Computed values

Compound, Symmetry, System, Functional, Remark, Result
FeB, Cmcm, "Ni substituting for Fe, 1 in 12", HSE06, -, density of states within about 0.4 eV of the Fermi level 0.264 states/eV per atom; spin polarisation near the Fermi level -8.06 %; net spin moment of the cell 28.42 μB; largest spin moment on one atom 2.891 μB
hexagonal LaPtAs, "P63/mmc, #194", "point defect Zn_As, on 1 of 12 sublattice sites", HSE06, -, density of states within about 0.4 eV of the Fermi level 0.236 states/eV per atom
Si2GeSn, Imm2, "Sb substituting for Sn, 1 in 8", MS-B86bl, -, density of states within about 0.4 eV of the Fermi level 0.185 states/eV per atom
Hf5Si3, P63/mcm, -, vdW-DF3-opt1, -, density of states within about 0.4 eV of the Fermi level 0.495 states/eV per atom
monoclinic Ti2V3Si4, "P21/c, #14", -, WC, -, density of states within about 0.4 eV of the Fermi level 0.546 states/eV per atom
PdCoO2 delafossite, -, "point defect Nb_Co, x_Nb = 14.3%", PBEsol, "doubtful: the average over energy may be far from the value at the Fermi level itself, and can even change the other way", density of states within about 0.4 eV of the Fermi level 0.420 states/eV per atom
trigonal RuRh2Ga3, "P-3m1, #164", -, PBEsol, -, density of states within about 0.4 eV of the Fermi level 0.270 states/eV per atom
monoclinic TiNiSi4, "C2/m, #12", -, HSE06, -, density of states within about 0.4 eV of the Fermi level 0.238 states/eV per atom
SnGe2, I-4m2, -, optPBE-vdW, -, density of states within about 0.4 eV of the Fermi level 0.079 states/eV per atom
sudovikovite (PtSe2), -, "point defect Zr_Pt, on 1 of 9 sublattice sites", rVV10, -, density of states within about 0.4 eV of the Fermi level 0.268 states/eV per atom
La3Cu, P4/mmm, -, LDA+U+SOC, -, density of states within about 0.4 eV of the Fermi level 1.266 states/eV per atom
monoclinic La4AuBr5, "C2/m, #12", "point defect Te_Br (site 2 of 3), on 1 of 15 sublattice sites", r2SCAN, -, density of states within about 0.4 eV of the Fermi level 0.581 states/eV per atom